{"formula": "amorphous SiN:H network in which H makes up 20% of the atoms (Si44N62H26 cell)", "case": "reaction Si-N + H2O → Si-OH + H-N of one molecule with one Si-N bond, one representative bond, d(Si–N) = 1.71 Å, forming ∠Si–N–Si = 111° and 131°, attacked Si bound to 4 N, leaving N to 3 Si", "xc": "PBE0-D3(BJ) on r2SCAN+rVV10 geometries", "remark": "barely checked against measurements; the glass is a bond-switching model; other bonds change too; probably about 0.2 eV too low, to judge by coupled cluster on molecules; the attacked bond doesn't fully break", "transition-state energy (relative to the free gas and the empty glass) [eV]": 1.94, "activation barrier (from the molecule's lowest state beside the bond) [eV]": 1.49}
{"formula": "splitting of chemisorbed AlH2F into adsorbed AlHF and a hydrogen adatom on Al-terminated Al3Ta(110)", "xc": "harmonic transition-state theory on optB88-vdW//rev-vdW-DF2", "remark": "the same calculation in rev-vdW-DF2 missed its lab check on barriers", "log10 of the forward rate constant in s⁻¹ (200 °C)": 6.4, "log10 of the forward rate constant in s⁻¹ (300 °C)": 7.7, "log10 of the forward rate constant in s⁻¹ (400 °C)": 8.7, "log10 of the reaction probability per collision from the gas (300 °C)": 0.0}
{"formula": "fluorinated anatase TiO2(101) surface bearing 10.3 F per nm²", "case": "reaction Ti* + 4 F* + 2 Hhfac(g) → Ti vacancy + TiF2(hfac)2(g) + 2 HF(g) at a top Ti atom (originally bonded to 4 O and 2 F), cell area 1.16 nm²", "xc": "r2SCAN+rVV10", "remark": "this method missed its lab check on which materials etch", "overall reaction energy per atom removed [eV]": 3.54}
{"formula": "monoclinic ZrO2(-111), hydroxylated (4.5 bridging OH per nm²)", "case": "bis(ethylcyclopentadienyl)ruthenium adsorbed on a full inhibitor layer of (dimethylamino)trimethylsilane (bound by SiMe3(NMe2) + H* → SiC3H9* + C2H7N; 3.0 per nm²), supercell area of 1.33 nm²", "xc": "rev-vdW-DF2//r2SCAN+rVV10", "remark": "not checked against measurements", "molecular adsorption energy (negative if bound) [eV]": -0.51}
{"formula": "5L WS2 (AbA/CaC/AbA/CaC/AbA stacking)", "case": "sites labeled bottom to top, uppercase for anions and lowercase for cations", "xc": "DFT (LDA)", "remark": "not checked against measurements", "lattice constant (fixed at the lone layer's) [Å]": 3.131, "electrostatic potential step (vacuum above minus below) [mV]": 0.0, "out-of-plane 2D polarization (positive upward) [pC/m]": 0.000}
{"formula": "splitting of chemisorbed MoOCl2 into adsorbed MoOCl and a chlorine adatom on Si-terminated Mo3Si(110)", "xc": "RPBE//rev-vdW-DF2", "remark": "the saddle is mainly another motion than the bond's breaking", "activation barrier from the adsorbed reactant [eV]": 0.21}
{"formula": "bare RuAl(110)", "case": "surface Al atom (bonded to 6 Ru and 3 Al, and to O of the adsorbate; 0.1 Å above the adsorbate-free surface's top heavy atom) beside intact adsorbed HCHO, coverage 1.00 per nm²", "xc": "r2SCAN ΔSCF on r2SCAN+rVV10 geometries", "remark": "its lab check passed, but had no case like this; its calibration, in a metal, may not carry over", "core-level Al 2p3/2 binding energy (from the Fermi level, calibrated to one measured line) [eV]": 72.27}
{"formula": "aqueous cleavage of the Si-N bond of Si(NH2)3-NH2 (a cluster model of silicon nitride) by acetic acid", "case": "3 additional explicit water molecules, 1 M etchant, associative pathway, not the lowest path found", "xc": "ωB97M-V/SMD//B3LYP-D4", "remark": "this method missed its lab check; ωB97M-V's Si-N barriers are far below those from measured etch rates", "Gibbs energy barrier at 25 °C (largest rise from the reactants or any minimum reached first) [kJ/mol]": 26.0}